Computed values

## SiMe3Cl adsorbed on bare TiN(100), coverage 0.86 per nm², reacted: split into SiC3H9 (on N and Ti) and Cl (on Ti), 1 Si-Cl bond opened
r2SCAN+rVV10 results
remark: this method missed its lab check; other products may be lower
reactive adsorption energy from the gas (negative if exothermic): -1.43 eV